First-principles data

DFT-HSE06 run on wurtzite GaN in P63mc, As on N's site next to P on N's site, in its lowest form at each charge (remark: not checked against measurements) finished: ΔE^f (q = +2, EF = Ev, hydrostatic, ΔV/V0 = -1.5%) = 556 meV, ΔE^f (q = +2, EF = Ev, hydrostatic, ΔV/V0 = +1.5%) = -543 meV, strain-induced shift in formation energy under -2% in-plane biaxial strain on (001), q = +2, EF = E_VBM = 939 meV, strain-induced shift in formation energy under +2% in-plane biaxial strain on (001), q = +2, EF = E_VBM = -670 meV, formation enthalpy change of the defect in charge state +2 with uniaxial loading along [100] to -1% strain, preferred orientation, Fermi energy at the valence-band edge = 62 meV, formation enthalpy change of the defect in charge state +2 with uniaxial loading along [100] to +1% strain, preferred orientation, Fermi energy at the valence-band edge = -173 meV
r2SCAN ΔSCF run on TiN(001)–amorphous SiO2–TiN(001) junction with O added at an areal density of 1.7 nm⁻², Si atom (bonded to 3 O at 1.66 to 1.74 Å and 1 Ti at 2.78 Å; 1.2 Å from the defect's centre; 2.6 Å into the amorphous SiO2 from the electrode's outer plane) at an O vacancy (1.9 Å into the amorphous SiO2 from the electrode's outer plane) in a stack (remark: atoms' shifts narrowly missed their lab check; one small model of the interface; the shift's zero is unsure by a few tenths of an eV; the frozen core made Si's shifts 12% too large in test molecules) finished: Si 2p binding energy minus its average over sites 3 to 5.5 Å from the metal in amorphous SiO2 without the defect = -2.19 eV
r2SCAN with semicore states run on amorphous In-Ga-Zn oxide (In:Ga:Zn = 1:3:2), O atom (bonded to 3 Ga at 1.86 to 1.94 Å), defect-free, quenched sample 6 (remark: such values missed their lab check; a learned potential made the glass) finished: ¹⁷O quadrupole coupling C_Q (eQV_zz/h) = 4.60 MHz
HSE06 on r2SCAN geometries run on amorphous indium gallium zinc oxide with an atomic ratio of In:Ga:Zn = 4:1:1, In atom (bonded to 5 O and 1 H; to 6 O without the defect; 1.92 Å from the defect) at interstitial H (charge -1; as H on metal; nearest metals Zn at 1.7 Å, In at 1.9 Å, In at 3.1 Å, Zn at 3.2 Å and In at 3.2 Å) (remark: such values missed their lab check, which had only other elements; a learned potential made the glass; usually not the lowest form at this charge) finished: C_Q(¹¹⁵In) = -200 MHz
DD-r2SCAN run on InGaZnO4 in P2/m, Sn on In's site next to W on In's site, with its cations ordered, on the In site with 6 O neighbours at a mean 2.19 Å and the In site with 6 O neighbours at a mean 2.19 Å, net spin 1 μB at charge +3 and 2 μB at charge +2, in a metastable form at charge +3 (remark: the pair isn't bound at some charges; from an extrapolated curve; such barriers missed their lab check, and real ones can be far lower) finished: classical e⁻ capture barrier (CCD curve crossing, q_initial = +3) = 0.03 eV, classical barrier to hole trapping by the defect in charge state +2, from configuration-coordinate curves = 0.85 eV
HSE06 on r2SCAN geometries run on amorphous indium gallium zinc oxide with an atomic ratio of In:Ga:Zn = 2:3:1, Ga atom (bonded to 4 O; 2.55 Å from the defect) at interstitial H (charge -1; as a hydroxyl; nearest metals Zn at 2.3 Å, Ga at 2.5 Å, In at 2.7 Å, In at 3.0 Å and Ga at 3.1 Å) (remark: such values missed their lab check; a learned potential made the glass; it may ionize in a larger cell; metals trap two of the electrons, and in HSE06 such forms are almost never as stable as charge +1; includes a lasting rearrangement of the glass) finished: nuclear quadrupole coupling constant C_Q of ⁷¹Ga = 13.5 MHz
PBEsol ΔSCF on r2SCAN+rVV10 geometries run on bare amorphous Al2O3, C atom (bonded to 3 H and N; one of 2 alike) of intact adsorbed HNMe2, coverage 0.90 per nm² (remark: not checked against measurements; one small patch, and a learned potential made the glass) finished: C 1s CLS referenced to C bonded to 3 H and N in free HNMe2 molecule = 0.79 eV
DFT-HSE06 run on monoclinic HfO2, Ta–In defect pair (Ta_Hf–In_Hf), charge -1, spin 1/2, about C1 symmetry, nucleus: O with 1 Hf at 2.01 Å, 1 Ta at 2.01 Å and 1 In at 2.24 Å, 2.01 Å from the atom with the most spin finished: ¹⁷O HFC principal value Aii (lowest in magnitude) = -0.90 MHz, oxygen-17 hyperfine interaction tensor eigenvalue with the middle absolute value = 7.49 MHz, oxygen-17 hyperfine interaction tensor eigenvalue farthest from zero = 8.05 MHz, core-polarization contribution to the ¹⁷O isotropic hyperfine coupling constant = 0.31 MHz
DD-PBE0 on HSE06 geometries run on wurtzite ZnO in P63mc, Cu on Zn's site next to Na on Zn's site, charge -1, spin 1/2, about Cs symmetry, nucleus: Cu with 4 O at 1.86 to 2.00 Å, part of the defect and with the most spin finished: N↑ − N↓ in the atom's Voronoi cell = 0.769 electrons
RPBE//rev-vdW-DF2 run on AlCl3 on the Al/Ru-terminated (110) surface of RuAl (remark: the same calculation in rev-vdW-DF2 missed its lab check) finished: surface binding energy of the adsorbate, Eb (negative if bound) = -1.22 eV, ΔEf (vs. Al(s), HCl(g), H2(g)) = -4.11 eV
DFT-r2SCAN run on Ar at the bcc Mo Σ9 (114)[1-10] symmetric tilt GB, Mo substitutional site, 2.1 Å off the boundary plane, 1 solute/0.84 nm² (remark: this method missed its lab check) finished: E_seg vs. substitutional solute in bulk Mo (E_seg < 0: segregation favored) = -2.30 eV
optB86b-vdW on r2SCAN geometries run on RhSi in Pnma, Be at the Si position (remark: not checked against measurements) finished: dissolution energy of Be with elemental bulk Be and Si as reference states = 1.08 eV
optB88-vdW on rev-vdW-DF2 geometries run on clean Cu(110) single-crystal surface, ordered monolayer of the phosphonic acid C4H11O3P (R-PO(OH)2 → RPO3H* + ½ H2, R = butyl), molecules packed at 4.46 per nm², 2 to a cell (remark: not checked against measurements; a thicker slab binds a little more weakly) finished: reaction energy per molecule relative to the uncoated surface and gas-phase molecules (negative = favorable) = -2.49 eV
RPBE on r2SCAN+rVV10 geometries run on one Cr atom on free-standing monolayer 1H-MoS2 with one S vacancy in the top face, under 2% biaxial tensile strain (remark: the same calculation in r2SCAN+rVV10 missed its lab check; the top is a crossing of two electronic states) finished: transition-state energy relative to the isolated atom, for passage through the sheet = 0.83 eV, relative energy of the pass-through transition state (zero: adatom on pristine sheet) = 1.68 eV
HISS run on Si vacancy near the interface of ZrO2/SiO2 on Si (001), at a depth of 7.2 Å in the Si from interface 1, between its upper (001) surface and SiO2, site bound to 4 Si (remark: one site in one model; a nearby site is lower; a lower state of another sort isn't counted; the defect moves or rebonds away from this site; not converged with the cell's size; the same calculation in HSE06 missed its lab check) finished: effective correlation energy U_eff at charge state -1 = 0.65 eV
rev-vdW-DF2 run on surface decomposition of Pt(CO)* to Pt* + CO* over Pt(111) (remark: this method missed its lab check) finished: reaction barrier measured from the adsorbed reactant = 0.58 eV
DFT-r2SCAN run on AlN in P6_3mc, ordered alloy formed by replacing 1 out of every 8 Al atoms with Be, wurtzite, charge-neutral Al7BeN8 supercell, space group P3m1, uniaxial tension along [0001], other stress components relaxed (remark: the cell distorts with no load, and only one orientation of that was followed) finished: strain energy at 15% tensile strain = 173.7 meV atom⁻¹, strain energy at 16.5% tensile strain = 205.6 meV atom⁻¹, strain energy at 17.5% tensile strain = 227.0 meV atom⁻¹, strain energy at 18.8% tensile strain = 253.3 meV atom⁻¹, strain energy at 20% tensile strain = 277.7 meV atom⁻¹
r2SCAN+rVV10 + harmonic transition-state theory on rescaled rev-vdW-DF2 geometries and vibrations run on outward diffusion of O at the Ni-terminated δ-Ni2Si(100) surface, axes b < a < c, 1.9 O atoms/nm², from its most stable site up to 2.15 Å deep to that on the surface (remark: not checked against measurements; a whole plane shifted sideways, so it may depend on the slab's size) finished: decimal logarithm of the rate constant k in reciprocal seconds at 200 °C = 10.5, decimal logarithm of the rate constant k in reciprocal seconds at 300 °C = 10.9, decimal logarithm of the rate constant k in reciprocal seconds at 400 °C = 11.3
TASK on r2SCAN geometries run on BP (F-43m) with Si on 3.12% of the P sites (1.3×10²¹ cm⁻³), periodic array of neutral dopants, at the undoped r2SCAN lattice, no spin-orbit coupling (remark: the same calculation in HSE06 missed its lab check) finished: hole optical effective mass = 0.385 m0, bare plasma energy = 2.19 eV
DFT-HSE06 run on interstitial Si near the interface of Si4O5N2 on Si(001), 0.3 Å past interface 1 into the amorphous Si4O5N2, for q = +2 bound to 1 N + 3 Si, for q = -2 bound to 1 O + 2 Si (remark: one site in one model; one charge is only metastable; includes a wider rearrangement of the stack; the defect moves or rebonds away from this site; this method missed its lab check) finished: thermodynamic charge-state transition energy (0/-2) from the top of the silicon valence band = 2.11 eV, E_CBM(Si) − ε(0/-2) = -0.99 eV, (0/-2) charge transition level above the a-Si4O5N2 VBM = 4.59 eV, EC − Et (0/-2, a-Si4O5N2) = 1.41 eV
DFT-PBEsol run on Rh in Fm-3m, molybdenum atoms randomly occupying rhodium lattice sites, concentration of 12.0 per 100 host sites finished: typical nearest-neighbor distance d(Mo–Mo) = 2.82 Å, typical nearest-neighbor distance from Mo to Rh = 2.62 Å, typical nearest-neighbor distance d(Rh–Rh) = 2.65 Å
DFT-PBEsol run on antipolar orthorhombic (Pbca) ZrO2 doped with 12.5 cat.% Ce, in-plane lattice fixed to the polar phase's (111) plane at 0% biaxial strain, most stable orientation of this phase, one Zr28Ce4O64 special quasirandom structure (remark: not checked against measurements) finished: ΔE relative to the polar Pca2_1 film = -1.1 meV per formula unit
DFT-r2SCAN run on CW2 in P-31m, Cd at the C position, most favorable crystallographically distinct site finished: Cd Bader charge = -0.09 e, atomic magnetic moment of cadmium = 0 μ_B, relaxation volume ΔV_rel = 14.7 Å^3, nearest Cd–W separation = 2.48 Å, nearest Cd–C separation = 2.88 Å
B3LYP-D4/C-PCM run on aqueous-phase scission of the aluminum–nitrogen bond in AlCl2(H2O)-NH2 (a molecular model for AlN) by HCl, via initial addition of the incoming ligand to the metal, 1 M etchant as a preformed complex, 3 added explicit waters (remark: this method missed its lab check; the metal has fewer neighbors than in many solids, so may react far more easily than its film; the metal may hold too few waters; ωB97M-V's barriers on metals are below measured ones) finished: Gibbs free energy increase at 25 °C between the two points that define the ωB97M-V barrier = 82.6 kJ mol⁻¹